* monoclinic CsLiHgSe2 [C2/m, #12], V_{Se}^0 center, 30-atom host supercell, chemical potentials taken from the elemental phases: PBEsol+D3(BJ) (remark: doubtful: it includes the strain energy of another functional's geometry) ΔEf 1.66 eV
* tetragonal Zr5Ti4Ir4(110) [I4/m, #87], 14.9 Å thick film: hybrid DFT (HSE06) calculated energy gap 0.00 eV
* monoclinic RbAgO2(100) [C2/c, #15], 9.8 Å thick film: hybrid DFT (HSE06) calculated energy gap 2.08 eV
* monoclinic Ti6C5O [C2/m, #12]: DFT (LDA) D(E) averaged from about 0.4 eV below to about 0.4 eV above EF 0.281 states/eV per atom
* orthorhombic CuAg6Pd5Sn4 [Fmm2, #42]: GAM D(E) averaged from about 0.4 eV below to about 0.4 eV above EF 0.354 states/eV per atom
* trigonal WMo2SnS8 [P3m1, #156], V_{Mo}^0 center (site 2 of 2), 36-atom host supercell, chemical potentials taken from the elemental phases: hybrid DFT (HSE06) (remark: doubtful: it includes the strain energy of another functional's geometry) ΔEf 6.02 eV
* tetragonal KLiAgVO4 [I-4, #82]: DFT-PBEsol calculated energy gap 2.31 eV
* cubic Ti4Co7Ge6 [Im-3m, #229], H_{i}^0 center, supercell size: 34 atoms: PBEsol+U (remark: doubtful: the average over energy may be far from the value at the Fermi level itself, and can even change the other way) D(E) averaged from about 0.4 eV below to about 0.4 eV above EF 0.741 states/eV per atom
* monoclinic ordered LaLuTeSe0.5S0.5 [P2/m, #10]: hybrid DFT (HSE06) calculated energy gap 0.00 eV
* trigonal ordered Na0.5Li0.5BeAs [P-3m1, #164], As_{Be}^0 center, 54-atom host supercell, chemical potentials taken from the elemental phases: DFT-PBEsol (remark: doubtful) ΔEf 2.24 eV
* BeAg2SiSe4 [I-4]: LAK calculated energy gap 2.10 eV
* cubic VAu3 [Pm-3m, #221]: SevenNet-0 (machine-learned potential) cell volume per atom 17.3 Å³/atom
* In5Ga3As8 [P3m1], neutral Ga-on-In antisite (site 3 of 3), 32-atom cell, from the pure elements: r2SCAN+rVV10 (remark: doubtful: it includes the strain energy of another functional's geometry) ΔEf -0.03 eV
* Rb2K4SbBi [P-6m2], Ba substituting for Rb (next to 3 Bi and 6 K), 1 in 6: DFT (LDA) (remark: doubtful: it includes the strain energy of another functional's geometry) substitutional energy -0.38 eV
* MgSc2GeO6 [R3], neutral Mg-on-Sc antisite (site 1 of 2), 40-atom cell, from the pure elements: DFT (r2SCAN) ΔEf 5.06 eV
* tetragonal MgNiIn5 [P4/mmm, #123], Ag_{Mg} center, 1 of 4 replaced: hybrid DFT (HSE06) D(E) averaged from about 0.4 eV below to about 0.4 eV above EF 0.370 states/eV per atom